Simulation summary

bare W(110) surface, tetrakis(dimethylamido)hafnium adsorbed on a full inhibitor layer of butyl(dimethylamino)dimethylsilane (bound by SiMe2(nBu)(NMe2) → SiC8H20N* + ½ H2; 2.0 per nm²), less one molecule per cell,, slab cell with a surface area of 1.48 nm² by transition-state theory on rev-vdW-DF2//r2SCAN+rVV10 (remark: not checked against measurements; with estimated vibrations) → log10[k_des,mol (s⁻¹)] at 150 °C 11.8
amorphous SiO2 with 4.1 OH per nm², MoO2Cl2 adsorbed on a full inhibitor layer of pivalic acid (bound by tBuCOOH + OH* → C5H9O2* + H2O; 2.8 per nm²), less one molecule per cell,, 1.45 nm² cell by transition-state theory on optB88-vdW//r2SCAN+rVV10 (remark: not checked against measurements; one patch of a glass that a learned potential made; the slab has a lower form; with estimated vibrations) → log10[k_des,mol (s⁻¹)] at 250 °C 11.1, log10[k_des,mol (s⁻¹)] at 400 °C 12.7
β-Si3N4(0001) with 6.0 OH and 6.0 NH per nm², carrying the product of Ru(dmbd)(CO)3 → Ru(dmbd)(CO)2* + CO, H2 adsorbed, slab cell with a surface area of 1.50 nm² by transition-state theory on ωB97M-V//r2SCAN+rVV10 (remark: not checked against measurements; the slab has a lower form) → log10[k_des,mol (s⁻¹)] at 150 °C 12.7, log10[k_des,mol (s⁻¹)] at 250 °C 12.8, log10[k_des,mol (s⁻¹)] at 350 °C 12.7, log10[k_des,mol (s⁻¹)] at 450 °C 12.7
bare Ru(0001) surface, tetrakis(dimethylamido)hafnium adsorbed on a full inhibitor layer of benzaldehyde (bound by benzaldehyde → C7H5O* + ½ H2; 2.5 per nm²), less one molecule per cell,, slab cell with a surface area of 1.57 nm² by transition-state theory on r2SCAN+rVV10 (remark: not checked against measurements; the inhibitors move aside, over an unknown barrier; with estimated vibrations) → log10[k_des,mol (s⁻¹)] at 150 °C 11.5